DFT results

Compound  Symmetry  Functional  Electron density-of-states effective mass [mₑ]  300 K effective density of conduction-band states N_C [cm⁻³]  Energy offset of the second conduction band from the first [eV]  Effective mass of a hole (m*_h) [mₑ]  Hole DOS effective mass [mₑ]  Effective DOS N_v (T = 300 K) [cm⁻³]
CaMgIn2Cl6  R-3  r2SCAN+rVV10  1.5  4.5e+19  0.13  1.7  6.0  3.7e+20
Cs3SrPb2Cl9  P-3m1, trigonal  r2SCAN+rVV10  0.62  1.2e+19  0.11  0.67  0.62  1.2e+19
C16H14O6  Pba2  r2SCAN+rVV10  5.6  3.4e+20  0.00  12  9.3  7.1e+20
K2NaScO3  Cmme, orthorhombic  r²SCAN  0.48  8.4e+18  1.57  8.6  13  1.1e+21